PBEsol ΔSCF on HSE06 geometries run on SiO2/strained-Si0.75Ge0.25(110) (in-plane lattice constant of Si), O atom (bonded to 2 Si at 1.62 Å with an angle of 141°; 2.0 Å from the defect's centre; 1.8 Å into the amorphous SiO2 from the interface) at a Si dangling bond (backed by two O and one Si) with added F (charge 0; 1.7 Å into the amorphous SiO2 from the interface) in a stack (remark: atoms' shifts narrowly missed their lab check; one small model of the interface) finished: O 1s core-level shift with respect to the mean binding energy in the interior of a-SiO2 without the defect = -0.44 eV, oxygen 1s chemical shift excluding final-state screening, referred to the average photoemission line inside the amorphous SiO2 film without the defect = 0.13 eV, O 1s binding energy shift arising from final-state effects, relative to the average line inside the amorphous SiO2 in the absence of the defect = -0.57 eV
HSE06//r²SCAN+rVV10 run on 4H-SiC(0001) with one H per top Si atom, after an uptake of 6.1 HF nm⁻², removal of one surface atom as SiHF2(g), 0.98 nm² cell (remark: not checked against measurements; a rebuilt layer, which a real surface needn't reach; an upper bound; on the hexagonally stacked one of this polytype's two terraces) finished: energy of removal at the most favourable site found, using surface ligands where any are needed = 2.81 eV
HISS run on baddeleyite-type hafnia, Si(Hf)–v(O) pair, on the O site with 3 Hf neighbours at a mean 2.08 Å, net spin 0 μB at charge -2 and 1 μB at charge -3, in a metastable form at charge -2 (remark: it has rearranged away from the named sites; one charge is never the lowest (negative U); the host also self-traps holes; such values missed their lab check) finished: emission FWHM at 0 K for hole capture in charge state -3 = 0.43 eV
r²SCAN+rVV10 run on Sn adatom on Ru(0001) (remark: this method missed its lab check on metal adatoms) finished: adatom adsorption energy E_ads (gas-phase atom as zero, negative if bound) = -4.707 eV
transition-state theory on RPBE//r²SCAN+rVV10 run on otherwise clean Ge(001)-(2×1) surface, reaction F* + H* → HF(g) (recombinative desorption) at the two atoms of one dimer (Ge-F and Sn-H), 2.56 nm² cell (remark: r2SCAN+rVV10 missed its lab check on barriers) finished: log10 of the rate constant in s⁻¹ at 300 °C = 0.4, log10 of the rate constant in s⁻¹ at 400 °C = 2.2, log10 of the rate constant in s⁻¹ at 500 °C = 3.7
PBE0-D3(BJ)/SMD//B3LYP-D4 with 12 explicit outer waters run on the aqueous equilibrium [Pb(CH2N5)(H2O)4]⁺ ⇌ [Pb(CH2N5)(OH)(H2O)3] + H⁺, ligand, in any protonation state: 5-aminotetrazolate (remark: the same calculation in ωB97M-V/SMD missed its lab check; the method's mean absolute error on like measurements is 2.2 log units) finished: pK_a at 25 °C = 6.5
CCSD(T)//ωB97X-D3(BJ) run on gaseous Ge(OH)(Me-amd), name: (N,N'-dimethylacetamidinato)(hydroxo)germanium (remark: not checked against measurements) finished: vertical ionization energy = 8.18 eV, AIE = 7.57 eV, adiabatic electron affinity (rearranged anion) = 0.05 eV, vertical detachment energy of the isomerized anion = 1.00 eV
r²SCAN+rVV10 run on P21/c ZrO2 with 6.25% of the cations replaced by Sc and 3.12% by W, stress-free, one quasi-random Zr29Sc2WO64 cell (remark: not checked against measurements) finished: smallest pseudocubic lattice constant = 5.117 Å, intermediate pseudocubic lattice parameter = 5.219 Å, longest pseudocubic axis = 5.282 Å
HSE06-D3(BJ)//r²SCAN+rVV10 run on bare Cu2O(111), reaction CuCl(CO)* + H* (on O) → Cu vacancy holding 1 H + CuCl(CO)(g) at a top Cu atom (originally bonded to 1 O), 1.24 nm² cell (remark: not checked against measurements; a state may be metastable; its electronic state is in doubt) finished: desorption energy of the volatile etch product = 2.48 eV
HISS run on aluminum nitride, C(Al), net spin 0 μB at charge +1 and 1 μB at charge 0 (remark: one vibration describes it poorly; the carrier changes its orbital on the way; from an extrapolated curve; such barriers missed their lab check, and real ones can be far lower) finished: ΔEb for electron capture, q = +1 (classical, from potential energy curves along the configuration coordinate) = 0.09 eV
DFT (r2SCAN) run on amorphous Ga-Zn mixed oxide with a molar Ga-to-Zn ratio of 5:1, O atom (bonded to 3 Ga; 3.68 Å from the defect) at an O vacancy (charge +2; the missing O was bonded to 3 Ga; nearest metals Ga at 2.6 Å, Ga at 2.7 Å, Ga at 2.8 Å, Ga at 3.0 Å and Ga at 3.4 Å) (remark: such values missed their lab check; a learned potential made the glass) finished: ¹⁷O QCC (C_Q) = -4.71 MHz, η (EFG) = 0.81
DFT (LDA) run on Y-substituted wurtzite AlN (8.33% of all cation sites) with neighboring c-plane cation layers filled one by one, stress-free, Al44Y4N48 cell, uniform polarization reversal through the layered hexagonal structure (remark: not checked against measurements) finished: barrier height for polarization switching = 186.9 meV per formula unit, E_reversed − E_initial (dopants fixed in place) = 0.0 meV per formula unit
r²SCAN molecular dynamics run on BN, recoiling N atom, hexagonal BN structure, bonded to 3 B, 192-atom cell at 0 K, at r2SCAN+rVV10's lattice, kicked along [0 -1 1 0.32], 63° from pointing at a bonded neighbour, on a line that passes 1.2 Å from the B atom 2.6 Å ahead, one trajectory after a recoil of 24.8 eV finished: recoil atom displacement after 27.12 fs = 2.71 Å, recoil atom displacement after 38.7 fs = 3.08 Å, recoil atom displacement after 58.19 fs = 3.57 Å, recoil atom displacement after 86.5 fs = 3.91 Å, recoil atom displacement after 129.66 fs = 3.72 Å
DD-PBE0 on HSE06 geometries run on sapphire (aluminum oxide), Ca(Al)–Cl(O) pair, charge +1, spin 1/2, about C1 symmetry, nucleus: O with 4 Al at 1.87 to 2.22 Å and 1 O at 2.09 Å, with the most spin finished: isotropic ¹⁷O hyperfine constant A_iso = -70.9 MHz, ¹⁷O dipolar hyperfine coupling T (A∥ = a_iso + 2T) = -89.2 MHz, CQ(¹⁷O) = -9.17 MHz, net unpaired spin inside the atomic Voronoi polyhedron = 0.541 electrons
rev-vdW-DF2 run on Si2H6* → SiH3SiH2* + H* on Co/Si-terminated CoSi(100) with 0.6 iPr-dad per nm², 1.56 nm² cell, iPr-dad: 1,4-diisopropyl-1,4-diazabutadiene (remark: this method missed its lab check on clean surfaces' barriers; the clean surface's value is doubtful; the clean surface's cell may differ in width) finished: TS energy shift, covered minus clean surface, gas-referenced = -0.09 eV
r²SCAN+rVV10 on rev-vdW-DF2 geometries run on bare Cu(100), ordered monolayer of the carboxylic acid C12H25NO2 (R-COOH → RCOO* + ½ H2, R = 11-aminoundecyl), 4.51 molecules per nm², 2 per cell (remark: not checked against measurements) finished: average reaction energy per adsorbate (uncoated surface and gas as reference, negative = favourable) = -2.14 eV, work function of the surface without the monolayer = 4.65 eV
HSE06 ΔSCF on r²SCAN+rVV10 geometries run on hydroxylated MgO(111) surface with 13.1 bridging OH groups per nm², Cl atom (bonded to Mo; one of 2 alike) of intact adsorbed MoO2Cl2, coverage 1.09 per nm² (remark: its lab check passed, but had no case like this; a bond of the surface opens; less sure, as electrons probably drifted into a level that the hole pulls down) finished: Cl 2p3/2 binding energy (referenced to the vacuum level of the adsorbate-free surface, calibrated to one measured line) = 201.79 eV
LAK on r²SCAN geometries run on amorphous In-Ga-Zn-O (In:Ga:Zn = 1:1:2), O atom (bonded to 2 In and 2 Zn; 3.75 Å from the defect) at interstitial H (charge -1; as a hydroxyl; nearest metals Ga at 2.3 Å, Ga at 2.4 Å, In at 2.8 Å, In at 2.8 Å and Zn at 2.9 Å) (remark: such values missed their lab check; a learned potential made the glass; it may ionize in a larger cell; metals trap two of the electrons, and in HSE06 such forms are almost never as stable as charge +1; includes a lasting rearrangement of the glass) finished: ¹⁷O QCC (C_Q) = 2.55 MHz
RPBE//rev-vdW-DF2 run on ligand-loss step in which adsorbed Cu(P(CH3)3) sheds its P(CH3)3 ligand, which stays adsorbed, leaving Cu*, on η2-CuAl(001) terminated by both Al and Cu (axes b < c < a) (remark: this method puts whole depositions too far uphill) finished: energy change of the surface reaction, each species adsorbed on its own = 0.43 eV
r²SCAN on r²SCAN+rVV10 geometries run on (101) face of alpha-cristobalite SiO2 carrying 4.9 hydroxyls per square nanometre as single silanols, intact adsorbed La(iPrCp)3, coverage 0.61 per nm² finished: ΔVL on adsorption with respect to the adsorbate-free substrate = -0.14 eV
DFT (r2SCAN) run on hydrogen interstitial defect in a-In-Ta-O, In/Ta = 5/1, charge -1, with H bonded to Ta at 1.77 Å, In at 2.05 Å, In at 2.14 Å, and 2.15 Å from the nearest O (remark: a learned potential made the glass; this method's wavenumbers just missed their lab check) finished: wavenumber of the stiffest harmonic H mode = 1831 cm-1, q_Bader(H) = -0.49 e
DFT (r2SCAN) run on tetragonal PTO, Er(Ti) finished: QTAIM charge of the Er atom with the defect in the -1 charge state = 2.14 e
DFT (r2SCAN) run on amorphous In-Ga-Zn-O (In:Ga:Zn = 2:3:1), O atom (neighbours Ga at 1.87 Å (which has 4 O), Zn at 2.06 Å (5 O), In at 2.15 Å (4 O), Zn at 2.34 Å (3 O); 2.36 Å from the defect) at an O vacancy with one H 2.9 Å away (charge -1; as H on metal; the missing O was bonded to 2 In and 2 Ga; the metals nearest to the vacant site are Zn at 0.9 Å, In at 2.2 Å, In at 2.4 Å, Ga at 2.6 Å and Zn at 3.4 Å) (remark: not checked against measurements; a learned potential made the glass; metals trap two of the electrons, and in HSE06 such forms are almost never as stable as charge +1; without the cell's charged background, about 0.2 eV higher per unit of positive charge; with the core hole its sign may differ) finished: O 1s binding energy shift without final-state effects, relative to the O average in the defect-free film = 0.50 eV, O 1s BE shift (initial state only, same atom, defective minus pristine) = 0.84 eV
LC-ωPBE-D3(BJ)/SMD//B3LYP-D4 with no outer waters run on the aqueous conversion of [Ca(SO4)(OH)(H2O)5]⁻ (distorted pentagonal bipyramidal, singlet, ligand bound by 1 sulfuryl O) to [Ca(SO4)(OH)(H2O)4]⁻ (pentagonal bipyramidal, singlet, ligand bound by 2 sulfuryl O), balanced by liquid water; ligand, in any protonation state: sulfate (remark: not checked against measurements) finished: standard Gibbs free energy change at 25 °C = -4.5 kJ/mol